ordered In0.875Al0.125P in F-43m, No. 216 (temperature: 300) was studied in GGA-PBEsol, where its phonon contribution to the thermal conductivity along c at 300 K (Peierls–Boltzmann equation, GGA-PBEsol) equals 33.43 W/m-K.